{"compound": "Mg5Ta3N8", "space_group": "R-3m", "system": "neutral V_Mg center (site 1 of 3), 32-atom supercell", "method": "SCAN+rVV10", "DOS near EF (about ±0.4 eV) [states/eV per atom]": 0.017}
{"compound": "CdI2", "system": "Br substituting for I in a sheet, 1 in 24", "method": "DFT-LDA", "ionization potential [eV]": 6.39}
{"compound": "L12 CrPt3", "space_group": "Pm-3m", "system": "(111) surface, 6.7 Å film", "method": "HSE", "DOS near EF (about ±0.2 eV) [states/eV per atom]": 0.434, "spin polarization ratio near the Fermi energy [%]": 25.96, "largest on-site spin moment [μB]": 3.696}
{"compound": "HgCdSTe", "space_group": "R3m", "system": "neutral V_Te center, 28-atom supercell", "method": "GGA-PBEsol", "theoretical largest Eg near the Fermi energy [eV]": 0.799, "theoretical HOMO-LUMO gap [eV]": 0.799}
{"compound": "Y8GaP3Se4", "space_group": "R-3m", "system": "Te_Se center (site 2 of 2), 1 out of 8", "method": "DFT-LDA", "DOS near EF (about ±0.4 eV) [states/eV per atom]": 0.312}
{"compound": "WMoTe3Se", "system": "sheet", "method": "r²SCAN", "theoretical energy band gap [eV]": 1.17}
{"compound": "Pa3As4", "space_group": "I-43d", "system": "P substituting for As, 1 in 16", "method": "r²SCAN", "a-axis length [Å]": 8.546, "mean dopant-site bond length (CN = 9) [Å]": 3.017, "relative change in mean atomic volume [%]": -0.571}
{"compound": "In2GaPSb2", "space_group": "P3m1", "system": "neutral Ga_P center, supercell size: 24 atoms, reference: pure elements", "method": "DFT-LDA", "remark": "doubtful: it includes the strain energy of another functional's geometry", "defect formation energy [eV]": 1.21}